First-principles data

| Crystal | Symmetry | Functional | Remark | Result |
|---|---|---|---|---|
| TiYN2 | P4/n | DFT (r2SCAN) | - | average volume per atom 12.4 Å³/atom |
| Ga3ZnU2 | P63/mmc | DFT (r2SCAN) | - | rigidity modulus 57 GPa; elastic modulus 141 GPa |
| Bi5In2Ni3 | C2/m | DFT (r2SCAN) | - | average volume per atom 24.6 Å³/atom |
| KCeCl3 | Pnma | r²SCAN+U | not an altermagnet | degree of spin polarisation of a current flowing in the best direction 0.00 %; max. AM spin splitting 0.00 eV; mean altermagnetic band splitting 0.000 eV |